VSi2 (I4/mmm), start: r²SCAN by G0W0@r²SCAN => lifetime of electrons at 2 eV by G0W0 10.2 fs, inelastic mean free path of electrons at 2 eV by G0W0 4.4 nm, lifetime of holes at 2 eV by G0W0 4.7 fs, inelastic mean free path of holes at 2 eV by G0W0 3.0 nm, inelastic mean free path of electrons at 5 eV by G0W0 1.5 nm